First-principles data

Within DD-RSH-CAM, the Cr_Al defect in α-aluminum(III) oxide (remark: further charges may be stable) is found to have a double donor level (2+/+) above Ev of 1.05 eV, a double donor level (2+/+) below Ec of 9.01 eV, a donor level (+/0) above Ev of 2.11 eV, a donor level (+/0) below Ec of 7.94 eV, an acceptor level (0/−) above Ev of 6.81 eV and an acceptor level (0/−) below Ec of 3.25 eV.